Simulation summary

compound	symmetry	functional	calculated band gap [eV]
rhombohedral NaLi2(N3)3	R-3c, rhombohedral	r²SCAN	4.2